| compound | space group | functional | computed energy gap [eV] |
|---|---|---|---|
| LiHfPtAl | F-43m | HSE06 hybrid DFT | 1.83 |